Computed values

With transition-state theory on optB88-vdW//r²SCAN+rVV10, we obtain for the reaction Ru(acac)3 → C15H20O6Ru* + H* (by C-H scission; Ru(acac)3 = tris(acetylacetonato)ruthenium) on Ru (0001), bare (at a gas pressure of 10 Pa, in a 1.57 nm² simulation cell) (remark: r2SCAN+rVV10 missed its lab check on sticking probabilities; assumes that the H is carried off; crowded by its periodic images; the adsorbed molecule has a nearly broken bond) a log10 of the net rate per site in s⁻¹, ignoring competing reactions (150 °C) of -0.5, a log10 of the net rate per site in s⁻¹, ignoring competing reactions (250 °C) of 2.0, a log10 of the net rate per site in s⁻¹, ignoring competing reactions (350 °C) of 3.5 and a log10 of the net rate per site in s⁻¹, ignoring competing reactions (450 °C) of 3.9.
With transition-state theory on rev-vdW-DF2//r²SCAN+rVV10, we obtain for the reaction Ru(cymene)(chd·H)* + H2 → RuH(cymene)* + chd·H2 on amorphous HfO$_2$ with 6.7 OH·nm⁻² following the surface reaction O-H* + Ru(cymene)(chd) → O-Ru(cymene)(chd·H)* (at a gas pressure of 10 Pa, in a 1.19 nm² simulation cell) (remark: not checked against measurements; a lower path may exist; an unconfirmed saddle; one patch of a glass that a learned potential made; with estimated vibrations) a log10 of the net rate per site in s⁻¹, ignoring competing reactions (150 °C) of -11.4, a log10 of the net rate per site in s⁻¹, ignoring competing reactions (250 °C) of -8.7, a log10 of the net rate per site in s⁻¹, ignoring competing reactions (350 °C) of -6.8 and a log10 of the net rate per site in s⁻¹, ignoring competing reactions (450 °C) of -5.5.
Calculations on the reaction MoO2Cl2 → MoO2Cl* + Cl* at a full inhibitor layer of isopropanol (bound by iPrOH → C3H7O* + ½ H2; 5.0 per nm²) on bare TiN(100) slab (at a gas pressure of 10 Pa, in a 1.78 nm² simulation cell) with transition-state theory on optB88-vdW//r²SCAN+rVV10 (remark: not checked against measurements; from a constrained structure, not a true saddle; its electronic state is in doubt; the adsorbed precursor is ionized, so this holds only at about one per cell; the product can fall back, so it assumes a further step that takes 1 s; the top may be a constrained point on the way into the layer; with estimated vibrations) yield a log10 of the net rate per site in s⁻¹, ignoring competing reactions (250 °C) of -9.8, a log10 of the net rate per site in s⁻¹, ignoring competing reactions (400 °C) of -10.8 and a log10 of the net rate per site in s⁻¹, ignoring competing reactions (550 °C) of -11.4.
Calculations on the reaction CoCp(CO)2 → C7H4CoO2* + H* (by C-H scission; CoCp(CO)2 = dicarbonyl(cyclopentadienyl)cobalt) on bare Cu(111) (0.88 nm² cell, gas at 10 Pa) with transition-state theory on optB88-vdW//r²SCAN+rVV10 (remark: r2SCAN+rVV10 missed its lab check on sticking probabilities; a structure isn't fully relaxed; assumes that the H is carried off) yield a log10 of the net rate per site in s⁻¹, ignoring competing reactions (150 °C) of -4.5, a log10 of the net rate per site in s⁻¹, ignoring competing reactions (250 °C) of -3.8, a log10 of the net rate per site in s⁻¹, ignoring competing reactions (350 °C) of -3.2 and a log10 of the net rate per site in s⁻¹, ignoring competing reactions (450 °C) of -2.8.
With transition-state theory on ωB97M-V//r²SCAN+rVV10, we obtain for the reaction O-[C3H9Si]* + SiH2I2 → O-SiH2I* + [C3H9Si]I at a full inhibitor layer of (dimethylamino)trimethylsilane (bound by SiMe3(NMe2) + H* → SiC3H9* + C2H7N; 2.8 per nm²) on amorphous SiO$_2$ with 4.1×10¹⁴ OH/cm² (at a gas pressure of 10 Pa, in a 1.45 nm² simulation cell) (remark: not checked against measurements; one patch of a glass that a learned potential made; the slab has a lower form; with estimated vibrations) a log10 of the net rate per site in s⁻¹, ignoring competing reactions (250 °C) of -18.6, a log10 of the net rate per site in s⁻¹, ignoring competing reactions (400 °C) of -14.7 and a log10 of the net rate per site in s⁻¹, ignoring competing reactions (550 °C) of -12.2.
With transition-state theory on rev-vdW-DF2//r²SCAN+rVV10, we obtain for the reaction Hf(NMe2)4 → Hf(NMe2)3* + NMe2* (Hf(NMe2)4 = tetrakis(dimethylamido)hafnium) at a full inhibitor layer of butyltrihydroxysilane (bound by Si(nBu)(OH)3 → SiC4H11O3* + ½ H2; 5.4 per nm²) on W (110), bare (at a gas pressure of 10 Pa, in a 1.48 nm² simulation cell) (remark: not checked against measurements; a surface atom is drawn up, over an unknown barrier; from a constrained structure, not a true saddle; its electronic state is in doubt; the final products' energy is unknown; with estimated vibrations) a log10 of the net rate per site in s⁻¹, ignoring competing reactions (150 °C) of -159.2, a log10 of the net rate per site in s⁻¹, ignoring competing reactions (250 °C) of -130.1 and a log10 of the net rate per site in s⁻¹, ignoring competing reactions (350 °C) of -110.3.